Calculated properties

| Formula | Symmetry | Case | Functional | Remark | Result |
|---|---|---|---|---|---|
| (010) B2 Co1 Mn1 surface | Pmc2_1, no. 26 | 11.9 Å thick layer | r2SCAN | - | electronic DOS in a window of about ±0.2 eV centered on the Fermi energy 0.349 states/eV per atom; degree of spin polarisation around E_F -26.09 %; highest spin magnetic moment among all atomic sites 3.698 μ_B |
| Ti2MoC3 | Pnma | Sc substituting for Ti (site 1 of 2), 1 in 16 | r2SCAN | - | lattice parameter a 6.144 angstrom; unit-cell parameter b 4.336 angstrom; cell length c 9.214 angstrom; average of the 6 shortest interatomic distances from the doping site 2.222 angstrom; relative change in volume per atom 0.798 % |
| Ge1 La2 Rh3 | P6_3/mmc, no. 194 | Sb_Ge center, 1 out of 6 | vdW-DF2 | doubtful: it includes the strain energy of another functional's geometry | substitution energy E_sub -0.04 eV |
| Pd1 Se2 Zr6 | - | (10-10) film, ~13 Å thick, indexed on the ordered crystal's axes | r2SCAN | - | calculated energy gap 0.00 eV |
| (010) ordered Mg0.4Zn0.6S0.8Se0.2 surface | Cm, no. 8 | 3.9 Å thick layer | PBEsol | - | VBM depth below vacuum 6.27 eV |
| Cu2 F2 H3 K1 O8 P2 | C2/m, no. 12 | V_O (q = 0) center (site 3 of 3), 36-atom host supercell | r2SCAN | - | mean outward displacement of first-shell atoms from the defect site -0.339 angstrom; largest host-atom relaxation distance 0.866 angstrom |
| HfSn3O8 | Immm | - | r2SCAN | - | lattice parameter a 6.416 angstrom; unit-cell parameter b 6.754 angstrom; cell length c 6.777 angstrom |
| (010) F6 In2 Ti1 surface | C2/m, no. 12 | 15.0 Å thick layer | HSE06 | - | calculated energy gap 2.30 eV |